compound, symmetry, system, theory, remark, result
Ba2CuO3, "Immm, orthorhombic", "Bi substituting for Cu (BiCu), 11.1% Bi-doped", r²SCAN, -, cell length a 3.797 Å; lattice parameter b 4.182 Å; unit-cell edge length c 13.13 Å
cubic Laves phase UIr2, -, "La substituting for U (LaU), 1/8 substitution", HSE06, doubtful, net spin magnetisation per cell 16.47 μ_B
AsSe2, "C2/m, monoclinic", "freestanding sheet, 5 ML", HSE06+D3, -, ionisation energy 5.3 eV
HgGeSb2, I-42d, "(110) surface, 6.7 Å film", LDA, doubtful, work function Φ 4.8 eV
Nb2PtAl3 (10-10) surface, "P63/mmc, hexagonal", 4.5 Å thick, HSE06, -, theoretical band gap Eg 0.0 eV
TiSi2 (titanium disilicide), "P3212, trigonal", "Ta substituting for Ti (TaTi), 1/9 substitution", MVS, -, electronic density of states near the Fermi level (within about 0.4 eV) 0.339 states/eV per atom
ordered PbS0.2Te0.8, "Immm, orthorhombic", -, SevenNet-l3i5 (machine-learned potential), -, isotropic shear modulus μ (Hill approximation) 20.38 GPa; VRH Young's modulus 51.99 GPa; highest Γ-point phonon frequency of the simulation cell 157.6 1/cm; Poisson's ratio νH in the Hill approximation 0.276; polycrystalline longitudinal sound velocity 2.907 km s⁻¹; polycrystalline transverse sound velocity 1.618 km s⁻¹
UPdSn (10-10) surface, "P63/mmc, hexagonal", 12.8 Å thick, r²SCAN, -, magnetization M 1.0 μ_B/atom
MgSe2, "Pnnm, orthorhombic", "neutral Mg interstitial (Mg_i), 24-atom simulation cell", DSH, -, theoretical max. energy gap near EF 2.322 eV; theoretical energy gap between occupied and unoccupied states 2.322 eV
Pd2Au4In3, -, "(001) thin film, ≈8-Å-thick layer with the outermost In substituted by Sn, indices in the ordered crystal's lattice basis", sX-LDA, -, work function Φ 4.7 eV
MoNi7, "P-6m2, hexagonal", "neutral Ni vacancy defect (VNi) (site 1 of 3), 24-atom simulation cell", r²SCAN, -, "avg. 1NN radial relaxation around the defect (+ outward, − inward) -0.018 Å; displacement d_max of the most displaced host atom 0.026 Å"
FePtPdNi5, "Pmmm, orthorhombic", "neutral Pt antisite on the Pd site (PtPd), 32-atom supercell, elemental reference states", r²SCAN, -, formation enthalpy -0.4 eV
Cu7Sn, "Fm-3m, cubic", -, r²SCAN, doubtful, electronic density of states near the Fermi level (within about 0.4 eV) 0.292 states/eV per atom
Gd3Cu3Sb4, I-43d, "neutral Gd vacancy, 40-atom cell", GGA-PBEsol, -, "avg. 1NN radial relaxation around the defect (+ outward, − inward) -0.036 Å; displacement d_max of the most displaced host atom 0.094 Å"
TlCuHfS3, "Cmcm, orthorhombic", "P substituting for S (PS) (3-fold site), 1/18 substitution", PET-OMat-S (machine-learned potential), -, ΔE_sub 1.8 eV
V5W3Sn, "Imm2, orthorhombic", -, GGA-PBEsol, -, ΔEf 0.0 eV atom⁻¹